First-principles data

With DFT (LDA), we obtain for Ir₅Sn₇ in #107 (+1.5% [001] uniaxial strain) (remark: doubtful) a N(E) within ~0.4 eV of EF of 0.381 states/eV per atom.

Calculations on Mo₃SnS₈ in #25 with DFT-PBE yield a N(E) within ~0.4 eV of EF of 0.210 states/eV per atom.

Calculations on RuPdSi₄ in #166 (biaxially strained by +1% in the (0001) plane) with DFT-PBE yield a N(E) within ~0.4 eV of EF of 0.363 states/eV per atom, an energy difference ΔE with respect to the unstrained lattice of 1.368 meV atom⁻¹ and a direction-averaged in-plane stress σip (positive for tension) of 1.022 GPa.

With DFT-r2SCAN, we obtain for Fe₂IrPd in #123 (biaxially strained by -1.6% in the (001) plane) (remark: doubtful: the average over energy may be far from the value at the Fermi level itself, and can even change the other way) a N(E) within ~0.4 eV of EF of 0.543 states/eV per atom.

With DFT (LDA), we obtain for WNbSe₂Te₂ in #156 (remark: doubtful) a N(E) within ~0.4 eV of EF of 0.495 states/eV per atom.

Calculations on Re₄S₃Se₄Te in #8 with PBE+D3(BJ) yield a N(E) within ~0.4 eV of EF of 0.304 states/eV per atom.

With DFT-PBEsol, we obtain for Sc₃NiSi₃ in #12 (biaxially strained by -4.5% in the (001) plane) a N(E) within ~0.4 eV of EF of 0.599 states/eV per atom, an energy difference ΔE with respect to the unstrained lattice of 56.31 meV atom⁻¹ and a direction-averaged in-plane stress σip (positive for tension) of -12.77 GPa.

With PBE+D3, we obtain for Si8C7Ge in Pm (-1% biaxial strain in the (100) plane) a N(E) within ~0.4 eV of EF of 0.077 states/eV per atom.